compound; symmetry; system; theory; remark; result
Zr5Ga2Sb; Fmmm; neutral Ga-on-Zr antisite (11-fold site), 32-atom cell, from the pure elements; vdW-DF2; doubtful: it includes the strain energy of another functional's geometry; energy of formation 0.88 eV
intermetallic Co₃Ni; Pm-3m; -; rev-vdW-DF2; -; net magnetic moment μ 1.38 μB per atom
Ti₃VC₂N₂; C2/m; -; PET-OMat-S (machine-learned potential); -; B_0 263 GPa
Mg5Zn3O8; Pm; -; SevenNet-0 (machine-learned potential); -; V/N 12.3 Å3/atom